* PdTeI2 (space group P21/m): r²SCAN+rVV10 calculated density 6.59 g/cm³, cohesive energy of the solid 2.74 eV per atom, total density of states (TDOS) at EF 0.048 per eV per atom
* CaRbAs (space group P63/mmc): r²SCAN+rVV10 calculated density 3.92 g/cm³, formation energy with respect to competing phases 173 meV/atom, cohesive energy of the solid 2.91 eV per atom